Simulation summary

When a Ga atom (neighbours O at 1.82, 1.82, 1.85 and 1.86 Å; nearest metal In at 2.81 Å; 2.46 Å from the defect) at interstitial H (charge 0; as unbonded H; nearest metals Zn at 2.3 Å, Ga at 2.5 Å, Zn at 2.7 Å, Ga at 2.7 Å and In at 2.7 Å) in amorphous oxide with a metal composition of In:Ga:Zn = 1:2:1 is calculated with r2SCAN meta-GGA (remark: a learned potential made the glass; this form is never the stable one in HSE06), the spin-up minus spin-down s-electron count in the atomic PAW sphere is -0.003 electrons, the on-site p spin magnetisation within the PAW radius is -0.005 electrons and the d-orbital spin population in the atom's PAW sphere is 0.001 electrons.
We ran LAK on r2SCAN geometries on a Ga atom (neighbours O at 1.82, 1.86, 1.94 and 2.20 Å; nearest metal Zn at 2.92 Å; 1.7 Å from the defect) at an O vacancy (charge +1; the missing O was bonded to 1 In and 2 Ga; nearest metals Ga at 1.7 Å, Ga at 1.9 Å, In at 2.6 Å, Ga at 3.1 Å and Zn at 3.4 Å) in amorphous oxide with a metal composition of In:Ga:Zn = 2:1:2 (remark: a learned potential made the glass; this form is never the stable one in HSE06) and found that its spin-up minus spin-down s-electron count in the atomic PAW sphere is 0.043 electrons, its on-site p spin magnetisation within the PAW radius is 0.059 electrons and its d-orbital spin population in the atom's PAW sphere is 0.010 electrons.
When an In atom (neighbours O at 2.03, 2.11, 2.11, 2.21 and 2.23 Å; nearest metal Ga at 2.97 Å; 4.57 Å from the defect) at an O vacancy (charge +1; the missing O was bonded to 2 In and 2 Ga; nearest metals In at 1.8 Å, Ga at 2.0 Å, In at 2.3 Å, Ga at 2.8 Å and Ga at 3.4 Å) in non-crystalline In-Ga oxide of metal composition In:Ga = 2:1 is calculated with LAK on r2SCAN geometries (remark: a learned potential made the glass; it may ionize in a larger cell; this form is never the stable one in HSE06), the spin-up minus spin-down s-electron count in the atomic PAW sphere is 0.004 electrons, the on-site p spin magnetisation within the PAW radius is 0.002 electrons and the d-orbital spin population in the atom's PAW sphere is 0.000 electrons.
We ran LAK on r2SCAN geometries on an In atom (neighbours O at 2.15, 2.18, 2.19, 2.23, 2.29 and 2.45 Å; nearest metal Zn at 3.09 Å; 4.93 Å from the defect) at an O vacancy (charge +1; the missing O was bonded to 3 In; nearest metals In at 1.8 Å, In at 2.0 Å, In at 2.2 Å, In at 3.6 Å and In at 3.6 Å) in amorphous In-Zn oxide (In:Zn = 5:1) (remark: a learned potential made the glass; this form is never the stable one in HSE06) and found that its spin-up minus spin-down s-electron count in the atomic PAW sphere is 0.001 electrons, its on-site p spin magnetisation within the PAW radius is 0.001 electrons and its d-orbital spin population in the atom's PAW sphere is 0.001 electrons.
We ran LAK on r2SCAN geometries on a Ga atom (neighbours O at 1.85, 1.87 and 1.92 Å; nearest metal Zn at 3.12 Å; 1.91 Å from the defect) with the most spin in its sphere at an O vacancy holding one H (charge 0; as H on metal; the missing O was bonded to 2 Ga and 1 Zn; nearest metals Zn at 1.8 Å, Ga at 1.9 Å, Ga at 1.9 Å, Zn at 3.2 Å and In at 3.3 Å) in am-InGaZnO4 (remark: a learned potential made the glass; it may ionize in a larger cell; this form is never the stable one in HSE06) and found that its spin-up minus spin-down s-electron count in the atomic PAW sphere is 0.171 electrons, its on-site p spin magnetisation within the PAW radius is 0.125 electrons and its d-orbital spin population in the atom's PAW sphere is -0.001 electrons.
We ran r2SCAN meta-GGA on a Ga atom (neighbours O at 1.89, 1.91, 1.92, 1.97 and 2.07 Å; nearest metal Ga at 2.86 Å; 4.48 Å from the defect) at an O vacancy (charge +1; the missing O was bonded to 3 Ga; nearest metals Ga at 1.8 Å, Ga at 2.1 Å, Ga at 3.0 Å, Ga at 3.2 Å and Ga at 3.3 Å) in amorphous Ga2O3 (remark: a learned potential made the glass; this form is never the stable one in HSE06) and found that its spin-up minus spin-down s-electron count in the atomic PAW sphere is 0.001 electrons, its on-site p spin magnetisation within the PAW radius is 0.001 electrons and its d-orbital spin population in the atom's PAW sphere is 0.000 electrons.
When a Ga atom (neighbours O at 1.85, 1.86 and 1.90 Å; nearest metal Ga at 3.03 Å; 2.02 Å from the defect) with the most spin in its sphere at an O vacancy holding two H (charge +1; as H2; the missing O was bonded to 2 In, 1 Ga and 1 Zn; nearest metals Ga at 2.0 Å, Zn at 2.6 Å, In at 2.8 Å, In at 3.1 Å and In at 3.6 Å) in amorphous oxide with a metal composition of In:Ga:Zn = 3:2:1 is calculated with r2SCAN meta-GGA (remark: a learned potential made the glass; it may ionize in a larger cell; this form is never the stable one in HSE06), the spin-up minus spin-down s-electron count in the atomic PAW sphere is 0.139 electrons, the on-site p spin magnetisation within the PAW radius is 0.119 electrons and the d-orbital spin population in the atom's PAW sphere is 0.006 electrons.
When an H atom (neighbours Zn at 1.75 Å (which has 4 O), In at 2.12 Å (5 O); nearest O at 2.40 and 2.56 Å) with the most spin in its sphere at interstitial H (charge 0; as H on metal; nearest metals Zn at 1.7 Å, In at 2.1 Å, Zn at 3.0 Å, Zn at 3.3 Å and In at 3.4 Å) in non-crystalline In-Zn oxide of metal composition In:Zn = 2:1 is calculated with HSE06 on r2SCAN geometries (remark: a learned potential made the glass; the structure isn't a minimum in HSE06; this form is never the stable one in HSE06), the spin-up minus spin-down s-electron count in the atomic PAW sphere is 0.229 electrons.
When a Ga atom (neighbours O at 1.85, 1.86, 1.87 and 1.90 Å; nearest metal Zn at 3.00 Å; 4.74 Å from the defect) at an O vacancy (charge +1; the missing O was bonded to 1 Ga and 2 Zn; nearest metals Ga at 1.8 Å, Zn at 2.0 Å, Zn at 2.4 Å, Zn at 3.5 Å and Zn at 3.7 Å) in amorphous In-Ga-Zn oxide (In:Ga:Zn = 1:1:2) is calculated with r2SCAN meta-GGA (remark: a learned potential made the glass; this form is never the stable one in HSE06), the spin-up minus spin-down s-electron count in the atomic PAW sphere is 0.001 electrons, the on-site p spin magnetisation within the PAW radius is 0.001 electrons and the d-orbital spin population in the atom's PAW sphere is 0.001 electrons.
When a Ga atom (neighbours O at 1.86, 1.89 and 1.89 Å; nearest metal Ga at 2.86 Å; 1.94 Å from the defect) with the most spin in its sphere at an O vacancy holding one H (charge 0; as H on metal; the missing O was bonded to 3 Ga; nearest metals Ga at 1.9 Å, Ga at 1.9 Å, Ga at 2.0 Å, Ga at 3.1 Å and Ga at 3.6 Å) in non-crystalline In-Ga oxide of metal composition In:Ga = 1:5 is calculated with r2SCAN meta-GGA (remark: a learned potential made the glass; this form is never the stable one in HSE06), the spin-up minus spin-down s-electron count in the atomic PAW sphere is 0.196 electrons, the on-site p spin magnetisation within the PAW radius is 0.152 electrons and the d-orbital spin population in the atom's PAW sphere is -0.005 electrons.
We ran HSE06 on r2SCAN geometries on an In atom (neighbours O at 2.12, 2.15, 2.17, 2.20 and 2.25 Å; nearest metal Ga at 3.00 Å; 2.13 Å from the defect) at an O vacancy (charge +1; the missing O was bonded to 1 In, 1 Ga and 1 Zn; nearest metals Ga at 1.7 Å, In at 2.1 Å, Zn at 2.4 Å, In at 3.5 Å and In at 3.5 Å) in amorphous oxide with a metal composition of In:Ga:Zn = 1:1:4 (remark: a learned potential made the glass; it may ionize in a larger cell; this form is never the stable one in HSE06) and found that its spin-up minus spin-down s-electron count in the atomic PAW sphere is 0.023 electrons, its on-site p spin magnetisation within the PAW radius is 0.017 electrons and its d-orbital spin population in the atom's PAW sphere is 0.005 electrons.
We ran r2SCAN meta-GGA on a Zn atom (neighbours O at 1.92, 1.97, 2.01 and 2.45 Å; nearest metal Zn at 2.93 Å; 3.8 Å from the defect) at an O vacancy holding one H (charge 0; as H on metal; the missing O was bonded to 2 Ga and 1 Zn; nearest metals Zn at 1.8 Å, Ga at 1.8 Å, Ga at 2.4 Å, Ga at 3.0 Å and Ga at 3.3 Å) in non-crystalline Ga-Zn oxide of metal composition Ga:Zn = 2:1 (remark: a learned potential made the glass; this form is never the stable one in HSE06) and found that its spin-up minus spin-down s-electron count in the atomic PAW sphere is -0.003 electrons, its on-site p spin magnetisation within the PAW radius is -0.002 electrons and its d-orbital spin population in the atom's PAW sphere is 0.002 electrons.
When an O atom (neighbours Zn at 1.92 Å (which has 4 O), Zn at 1.94 Å (4 O), In at 2.20 Å (4 O), In at 2.30 Å (6 O); 2.79 Å from the defect) at an O vacancy (charge +1; the missing O was bonded to 1 In, 1 Ga and 2 Zn; nearest metals Ga at 1.9 Å, In at 2.0 Å, Zn at 2.0 Å, Zn at 2.8 Å and Zn at 2.9 Å) in amorphous oxide with a metal composition of In:Ga:Zn = 5:1:6 is calculated with LAK on r2SCAN geometries (remark: a learned potential made the glass; it may ionize in a larger cell; this form is never the stable one in HSE06), the spin-up minus spin-down s-electron count in the atomic PAW sphere is 0.004 electrons and the on-site p spin magnetisation within the PAW radius is 0.043 electrons.
We ran LAK on r2SCAN geometries on an In atom (neighbours O at 2.08, 2.09, 2.10, 2.18 and 2.31 Å; nearest metal Ga at 3.04 Å; 2.56 Å from the defect) at an O vacancy (charge +1; the missing O was bonded to 1 In, 1 Ga and 1 Zn; nearest metals Zn at 1.7 Å, Ga at 1.9 Å, In at 2.6 Å, Ga at 3.0 Å and Ga at 3.0 Å) in amorphous oxide with a metal composition of In:Ga:Zn = 1:3:2 (remark: a learned potential made the glass; this form is never the stable one in HSE06) and found that its spin-up minus spin-down s-electron count in the atomic PAW sphere is 0.001 electrons, its on-site p spin magnetisation within the PAW radius is 0.000 electrons and its d-orbital spin population in the atom's PAW sphere is 0.000 electrons.
When a Zn atom (neighbours O at 1.90 and 1.93 Å; nearest metal Zn at 2.69 Å; 2.02 Å from the defect) at an O vacancy (charge +1; the missing O was bonded to 1 In and 4 Zn; nearest metals Zn at 2.0 Å, Zn at 2.0 Å, Zn at 2.0 Å, In at 2.5 Å and Zn at 2.7 Å) in amorphous In-Zn oxide (In:Zn = 1:5) is calculated with r2SCAN meta-GGA (remark: a learned potential made the glass; it may ionize in a larger cell; this form is never the stable one in HSE06), the spin-up minus spin-down s-electron count in the atomic PAW sphere is 0.028 electrons, the on-site p spin magnetisation within the PAW radius is 0.027 electrons and the d-orbital spin population in the atom's PAW sphere is 0.011 electrons.
When a Zn atom (neighbours O at 1.94, 1.95, 2.09 and 2.26 Å; nearest metal Zn at 2.78 Å; 2.32 Å from the defect) at an O vacancy (charge +1; the missing O was bonded to 4 Zn; nearest metals Zn at 1.8 Å, Zn at 2.3 Å, Zn at 2.5 Å, Zn at 2.7 Å and Zn at 3.1 Å) in non-crystalline Ga-Zn oxide of metal composition Ga:Zn = 1:5 is calculated with HSE06 on r2SCAN geometries (remark: a learned potential made the glass; it may ionize in a larger cell; this form is never the stable one in HSE06), the spin-up minus spin-down s-electron count in the atomic PAW sphere is 0.004 electrons, the on-site p spin magnetisation within the PAW radius is 0.005 electrons and the d-orbital spin population in the atom's PAW sphere is 0.004 electrons.